First-principles data

| Compound | Symmetry | System | Theory | Remark | Initial-state Hf 4f binding-energy shift from the perfect crystal (one atom 2.6 Å from the defect's centre) [eV] | Initial-state Hf 4f binding-energy shift from the perfect crystal (one atom 3.0 Å from the defect's centre) [eV] | Initial-state Hf 4f binding-energy shift from the perfect crystal (one atom 4.6 Å from the defect's centre) [eV] |
|---|---|---|---|---|---|---|---|
| monoclinic HfO2 | P21/c | Zr on Hf's site next to interstitial O, charge +2 | r²SCAN | such values missed their lab check, which had only other elements; the frozen core may make Hf's shifts 10 to 20% too large | 0.75 | 0.43 | 0.58 |